A (110)-oriented surface of tetragonal Ba$_{4}$SrZn$_{5}$ [P4/mmm] (slab thickness = 5.6 Å) was studied in DFT (r2SCAN), where its WF equals 2.44 eV.
Si$_{Ga}$ in a sheet of Ga$_{2}$Mn$_{2}$Se$_{5}$ (dopant: Si, 25%) was studied in optB86b-vdW (remark: not the ground state; doubtful), where its WF equals 4.14 eV.